Q: What does DFT-LDA give for monoclinic HfTiSnS6 (Cm)?
A: The HfSn2S6–HfTi2S6 mixing energy (C2/m endmembers as reference) is 20.73 meV/atom and the hole conductivity effective mass (directional harmonic mean) is 0.823 m₀.